First-principles data

| crystal | symmetry | case | theory | remark | surface formation energy [J/m^2] | lab value |
|---|---|---|---|---|---|---|
| orthorhombic CuAl₂ | Immm | (001) facet, 4.1-Å-thick slab | PBEsol | - | 1.20 | - |
| AgCuIn4 | I422 | (100) surface, 13.8 Å film | PBE | doubtful | 0.49 | - |
| hexagonal CuAl | P6̄m2 | (112̄0) facet, 11.0-Å-thick slab | r2SCAN | doubtful: the k-mesh, or the interpolation on it, may be too coarse | 1.20 | - |
| rhombohedral GaBP₂ | R3m | (112̄0) facet, 5.2-Å-thick slab | LDA | - | 0.92 | - |
| HfO2 | P42/nmc | (100) surface, 14.1 Å film | r2SCAN | - | 1.28 | - |
| cubic Fe | Fm3̄m | (001) facet, 18.7-Å-thick slab | PET-OMat-S (machine-learned potential) | - | 2.59 | Fe (Im-3m): mean surface energy 2.1 J/m² (generally measured just below the melting point) |
| tetragonal La₃PTe₂ | I4/mmm | (110) facet, 6.3-Å-thick slab | MACE-MPA-0 (machine-learned potential) | - | 0.42 | - |
| hexagonal BeF₂ | P6₂22 | (101̄1) facet, 6.6-Å-thick slab | PBEsol | - | 0.61 | - |
| cubic NiSi₂ | Fm3̄m | (110) facet, 5.8-Å-thick slab | revPBE | doubtful: it includes the strain energy of another functional's geometry | 1.23 | - |
| NiPt | C2/m | (100) surface, 13.1 Å film | PBE | - | 1.66 | - |
| Pb4S2SeTe | R3m | (11-20) surface, 4.4 Å film | PBE | - | 0.16 | - |
| monoclinic NbHfO₄ | P2₁/c | (001) facet, 5.3-Å-thick slab | MACE-MPA-0 (machine-learned potential) | - | 0.90 | - |